At the HSE06 hybrid DFT level, Fe5Ir [Cmmm] (remark: doubtful: it includes the strain energy of another functional's geometry) shows a formation energy of -0.1 eV/atom.

According to DFT-LDA, the (100) facet of monoclinic NaLiZnO2 [C2/m, No. 12] (5.3 Å thick layer) has an E_vac − E_CBM of 2.3 eV.

At the HISS level, the (100) facet of tetragonal BaAg4Sb2 [P4_2/mnm, No. 136] (8.5 Å thick layer) shows a calculated bandgap energy of 0.0 eV.

At the OFR2 level, orthorhombic Ge2Si2C [Imm2, No. 44] shows a density of states N(E) averaged over approximately EF ± 0.2 eV of 0.085 states/eV per atom.

At the DFT (PBEsol) level, the (11-20) facet of rhombohedral Ag3Cu2Al3 [R3m, No. 160] (7.1 Å thick layer) shows a surface energy σ of 1.2 J m⁻².

At the r2SCAN+D4+SOC level, a S-on-Cl substitution (S_Cl) in triclinic Hg3As2Cl2 [P-1, No. 2] (substituted fraction x = 1/10) shows a calculated largest energy gap near the Fermi level of 0.782 eV and a calculated gap between the highest occupied and lowest unoccupied levels of 0.000 eV.

According to HSE06 hybrid DFT, a Cd-on-Zn substitution (Cd_Zn) (site 2 of 3) in orthorhombic BaZn5 [Cmcm, No. 63] (substituted fraction x = 1/20) (remark: doubtful: it includes the strain energy of another functional's geometry) has a ΔE_sub of 0.2 eV.

At the DFT-LDA level, a Bi-on-Sb substitution (Bi_Sb) in trigonal InAlPSb [P3m1, No. 156] (25% Bi doping) shows a density of states N(E) averaged over approximately EF ± 0.4 eV of 0.161 states/eV per atom.

According to rVV10, a Zn-on-Bi substitution (Zn_Bi) (next to 3 Bi) in trigonal Bi3Te2S [P-3m1, No. 164] (5.56% Zn doping) (remark: doubtful: the moment doesn't fit the electron count, so bands are partly filled on this k-mesh) has a total spin magnetic moment of the cell of 0.544 μB and a maximum spin magnetic moment on a single atom of 0.047 μB.

At the HSE06 hybrid DFT level, the (001) facet of tetragonal LaTaO4 [I4_1/a, No. 88] (11.5 Å thick layer) shows a calculated lowest direct bandgap of 6.048 eV.

According to DFT (PBEsol), monoclinic CuRu2PtZn [C2/c, No. 15] has a formation energy of 0.1 eV/atom.

According to TPSS, the (11-20) facet of anti-CdCl2-type Cs2O [R-3m, No. 166] (12.4 Å thick layer) (remark: doubtful: it includes the strain energy of another functional's geometry) has a surface energy σ of 0.1 J m⁻².